DFT results

OsRuFe2P8 (C2/m) | WC | theoretical band gap 0.34 eV
CaF2 (Fm-3m, cubic), -2.25% axial strain in the [111] direction | LDA | energy relative to the unstrained cell 2.213 meV/atom | uniaxial stress, positive in tension -2.433 GPa